Computed values

formula & symmetry & system & functional & result & measured \\
\hline
Na3HF2 & C2/m, #12 & -0.8% [100] uniaxial strain & PBE & lattice parameter a 10.51 Å; unit cell dimension b 4.736 Å; length of lattice vector c 6.703 Å; mass density 2.264 g/cm³; mean nearest-neighbor separation 2.343 Å; minimum first-shell distance around F 2.332 Å & - \\
ordered InP0.75Sb0.25 & R3m, #160 & - & PBEsol & lattice parameter a 4.264 Å; length of lattice vector c 41.98 Å; mass density 5.078 g/cm³; mean nearest-neighbor separation 2.574 Å & - \\
HfZrCN & R3m, #160 & - & PBE & lattice parameter a 3.269 Å; length of lattice vector c 16.05 Å; mass density 9.923 g/cm³; mean nearest-neighbor separation 2.300 Å; minimum first-shell distance around Hf 2.289 Å; maximum first-shell bond length around hafnium 2.305 Å & - \\
LaScO3 & I4/mcm & - & PBEsol & lattice parameter a 5.651 Å; length of lattice vector c 8.102 Å; mass density 5.953 g/cm³; mean nearest-neighbor separation 2.137 Å; minimum first-shell distance around La 2.466 Å; maximum first-shell bond length around lanthanum 2.466 Å & LaScO3 (perovskite, Pnma): density = 5.786 g/cm³ (from unit-cell volume) \\